First-principles data

CCSD(T) with measured sublimation enthalpies predicts that the reaction Rh(cod)Cp(g) + 5/18 (CH3)3CNH2(g) → Rh(s) + cod(g) + 35/18 CH3CCH(g) + 5/18 HCN(g) (cod: 1,5-cyclooctadiene) has a change in enthalpy on reaction, ΔH, at 298 K of 3.44 eV. ωB97M-V with measured sublimation enthalpies gives the reaction 2 WOCl4(g) + 6 HI(g) → W(s) + WO2Cl2(g) + 3 I2(g) + 6 HCl(g) (remark: this method missed its lab check) a change in enthalpy on reaction, ΔH, at 298 K of 1.03 eV. CCSD(T) with measured sublimation enthalpies predicts that the reaction Ru(dmpd)2(g) + 11 O2(g) → Ru(s) + 8 CO2(g) + 6 CO(g) + 11 H2(g) (dmpd: 2,4-dimethylpentadienyl) has a change in enthalpy on reaction, ΔH, at 298 K of -40.75 eV. ωB97M-V with measured sublimation enthalpies and rev-vdW-DF2's formation energy of the solid gives the reaction 5 TiCpCl3(g) + 7 SiH3N(CH3)2(g) → Ti5Si3(s) + 4 cyclo[CH(SiH3)CHCHCHCH](g) + CpH(g) + 7 CH3NCH2(g) + 15 HCl(g) (remark: this method missed its lab check) a change in enthalpy on reaction, ΔH, at 298 K of 22.84 eV.